DFT results

At the r2SCAN with semicore states level, a Zn atom (bonded to 4 O at 1.87 to 2.02 Å) in amorphous InGaZnO4 of low density (5.24 g/cm³) (defect-free, quenched sample 3) (remark: such values missed their lab check; a learned potential made the glass) shows a C_Q(⁶⁷Zn) of 30.5 MHz.

According to DFT (r2SCAN), a Zn atom (bonded to 4 O at 1.88 to 2.08 Å) in In-Ga-Zn oxide (amorphous, 1:1:4 metal atomic ratio) (quenched structure 4, no defects) (remark: such values missed their lab check; a learned potential made the glass) has a C_Q(⁶⁷Zn) of 32.8 MHz and an EFG asymmetry parameter η of 0.84.